Cu2O(100) with 5.6×10¹⁴ cm⁻² bridging OH (copper native oxide model), (ethylcyclopentadienyl)(pyrrolyl)ruthenium adsorbed, 1.43 nm² cell | r²SCAN+rVV10 | change in the cell's dipole moment on adsorption (positive if its positive end points outward) 0.53 e Å | zero-point correction to the adsorption energy 0.02 eV | harmonic entropy of adsorption (250 °C, 1 bar) -193 J/(mol K)
4H-SiC(0001), with one OH on each top Si atom, aniline adsorbed, 0.98 nm² cell | r²SCAN+rVV10 (remark: on the hexagonally stacked one of this polytype's two terraces) | change in the cell's dipole moment on adsorption (positive if its positive end points outward) 0.26 e Å | zero-point correction to the adsorption energy 0.03 eV | harmonic entropy of adsorption (250 °C, 1 bar) -169 J/(mol K)
amorphous SiO2 film surface with an areal OH density of 4.1/nm², triisobutylaluminium adsorbed, 1.45 nm² cell | r²SCAN+rVV10 (remark: one patch of a glass that a learned potential made; the slab has a lower form) | change in the cell's dipole moment on adsorption (positive if its positive end points outward) -0.41 e Å | zero-point correction to the adsorption energy 0.03 eV | harmonic entropy of adsorption (250 °C, 1 bar) -220 J/(mol K)
Si(100)-(2×1):Cl with one Cl per dimer atom, SiH3Cl adsorbed, 1.18 nm² cell | r²SCAN+rVV10 | change in the cell's dipole moment on adsorption (positive if its positive end points outward) -0.02 e Å | zero-point correction to the adsorption energy 0.02 eV | harmonic entropy of adsorption (250 °C, 1 bar) -124 J/(mol K)
native oxide of tungsten, modeled as amorphous WO3 with 4.1 OH per nm², (1-ethyl-1,4-cyclohexadiene)(ethylbenzene)ruthenium adsorbed, 1.46 nm² cell | r²SCAN+rVV10 (remark: an electron probably moves on adsorption; crowded by its periodic images; may be too low, as electrons probably enter the slab's coarsely sampled conduction band; one patch of a glass that a learned potential made; the adsorbed molecule is an ion) | change in the cell's dipole moment on adsorption (positive if its positive end points outward) 1.31 e Å | zero-point correction to the adsorption energy 0.04 eV
clean Co(0001), MoOF4 adsorbed, 0.84 nm² cell | r²SCAN+rVV10 (remark: the adsorbed molecule has a nearly broken bond) | change in the cell's dipole moment on adsorption (positive if its positive end points outward) -0.38 e Å | change in work function on adsorption 0.83 eV | zero-point correction to the adsorption energy -0.03 eV | harmonic entropy of adsorption (250 °C, 1 bar) -175 J/(mol K)
amorphous HfO2 with 6.7 OH per nm², B2H6 adsorbed, 1.19 nm² cell | r²SCAN+rVV10 (remark: one patch of a glass that a learned potential made) | change in the cell's dipole moment on adsorption (positive if its positive end points outward) 0.00 e Å | zero-point correction to the adsorption energy 0.03 eV
bare W(110), butylamine adsorbed, 1.13 nm² cell | r²SCAN+rVV10 | change in the cell's dipole moment on adsorption (positive if its positive end points outward) 0.71 e Å | change in work function on adsorption -1.15 eV | zero-point correction to the adsorption energy 0.03 eV | harmonic entropy of adsorption (250 °C, 1 bar) -188 J/(mol K)
clean Mo(110), tris(tert-butoxy)(hydroxy)silane adsorbed, 1.12 nm² cell | r²SCAN+rVV10 (remark: crowded by its periodic images; the adsorbed molecule has a nearly broken bond) | change in the cell's dipole moment on adsorption (positive if its positive end points outward) 1.08 e Å | change in work function on adsorption -1.79 eV | zero-point correction to the adsorption energy -0.11 eV | harmonic entropy of adsorption (250 °C, 1 bar) -240 J/(mol K)
a-Si3N4 with 4.3 NH2/nm² and 4.3 NH/nm², C6H6 adsorbed, 1.16 nm² cell | r²SCAN+rVV10 (remark: one patch of a glass that a learned potential made; the slab has a lower form) | change in the cell's dipole moment on adsorption (positive if its positive end points outward) -0.04 e Å | zero-point correction to the adsorption energy 0.02 eV | harmonic entropy of adsorption (250 °C, 1 bar) -130 J/(mol K)
(0001) surface of wurtzite CoO bearing 5.7 bridging OH groups per square nanometre, representing cobalt native oxide, H2 adsorbed on a full inhibitor layer of aniline (bound by aniline + OH* → C6H6N* + H2O; 3.6 per nm²), 1.40 nm² cell | r²SCAN+rVV10 (remark: includes a rearrangement of the surface; the reference surface relaxed to a lower form) | change in the cell's dipole moment on adsorption (positive if its positive end points outward) 0.01 e Å | zero-point correction to the adsorption energy 0.07 eV | harmonic entropy of adsorption (250 °C, 1 bar) -84 J/(mol K)
bare C54-TiSi2(001), bis(dimethylamino)dimethylsilane adsorbed, 1.57 nm² cell | r²SCAN+rVV10 (remark: the slab has a lower form) | change in the cell's dipole moment on adsorption (positive if its positive end points outward) 0.74 e Å | change in work function on adsorption -0.87 eV | zero-point correction to the adsorption energy 0.05 eV | harmonic entropy of adsorption (250 °C, 1 bar) -219 J/(mol K)